First-principles data

IrCrVSi (F4̄3m)
functional: r2SCAN
density of states at the Fermi level with spin-orbit coupling: 0.23 per eV per atom
SOC-corrected cohesive energy: 5.26 eV per atom

Ir₄MnSr₂Ge₃ (P4̄m2)
functional: r2SCAN
average Bader volume of Sr: 16.9 Å3
average Bader volume of Mn: 12.4 Å3
average Bader volume of Ir: 23.6 Å3
average Bader volume of Ge: 15.6 Å3

VYSe₄ (P1̄)
functional: r²SCAN+rVV10
elastic stiffness constant C44: 5.9 GPa
elastic stiffness constant C55: 7.0 GPa
elastic stiffness constant C66: 11.7 GPa
elastic stiffness constant C14: 1.5 GPa
elastic stiffness constant C15: -2.6 GPa
elastic stiffness constant C16: -6.8 GPa

Ag₁₆Ca₆N (Im3̄m)
functional: r2SCAN
reflectance at a wavelength of 450 nm: 62 %
reflectance at a wavelength of 550 nm: 72 %
reflectance at a wavelength of 633 nm: 76 %
reflectance at a wavelength of 650 nm: 76 %

Mo₆Nb₅Hf (Immm)
functional: r2SCAN
ΔH_f: -0.1 eV per atom

C₁₄H₁₇NO₂S₃ (P1̄)
functional: r²SCAN+rVV10
number of electrons in occupied 2p states per N atom: 3.6
occupied N 2p band center relative to the valence band maximum: -5.82 eV
number of electrons in occupied 3p states per S atom: 3.2
occupied S 3p band center relative to the valence band maximum: -2.94 eV

AgK₅Br₆ (C2/m)
functional: r²SCAN+rVV10
number of electrons in occupied 3p states per K atom: 6.0
occupied K 3p band center relative to the valence band maximum: -12.26 eV
number of electrons in occupied 4d states per Ag atom: 10
occupied Ag 4d band center relative to the valence band maximum: -1.53 eV
number of electrons in occupied 4p states per Br atom: 5.7
occupied Br 4p band center relative to the valence band maximum: -1.46 eV

Ga₂ZnPd₂Y (P3̄m1)
functional: r2SCAN
reflectance at a wavelength of 450 nm: 44 %
reflectance at a wavelength of 550 nm: 65 %
reflectance at a wavelength of 633 nm: 69 %
reflectance at a wavelength of 650 nm: 68 %

MgTiIr2 (P4/mmm)
functional: r2SCAN
unscreened free-electron (Drude) plasma energy: 2.36 eV
minimum unscreened plasma energy over polarizations: 0.97 eV
lowest plasmon energy: 15.50 eV
total solar absorptance of an opaque surface: 44 %
fraction of daylight transmitted by a 10-nm-thick film: 17 %
hyperbolic bandwidth: 0.00 eV

tundrite-(Ce) (Na₂Ce₂TiSiO₁₂C₂)
functional: HSE06
calculated band gap: 3.2 eV

NiRu3As4 (Pm)
functional: r2SCAN
elastic stiffness constant C44: 79.4 GPa
elastic stiffness constant C55: 85.8 GPa
elastic stiffness constant C66: 90.0 GPa
elastic stiffness constant C15: -3.0 GPa
elastic stiffness constant C25: -10.0 GPa
elastic stiffness constant C35: 3.0 GPa

Ru₂PdCsO₈ (C2/m)
functional: r2SCAN
total magnetic moment per atom: 0.0 μB per atom